DFT results

Ag in place of one Nb atom 3.3 Å below the Si-terminated NbSi2(10-12) surface | r2SCAN+rVV10 on rescaled rev-vdW-DF2 geometries (remark: the same calculation in rev-vdW-DF2 missed its lab check on pure metals) | reaction energy ΔE for host + Ag(s) → Ag-substituted host + Nb(s) 3.51 eV | E_seg (vs. equivalent site 4.1 Å deep, negative when this site is preferred) -0.37 eV
Br in place of one Si atom in the top plane of the Co/Si-terminated CoSi(100) surface, Br relaxes off the site | r2SCAN+rVV10 on rescaled rev-vdW-DF2 geometries (remark: the same calculation in rev-vdW-DF2 missed its lab check on pure metals; the slab may have a lower magnetic state; the clean slab may be magnetic) | E_f(Br_Si) vs. HBr(g) − 0.5 H₂(g) and solid Si 0.12 eV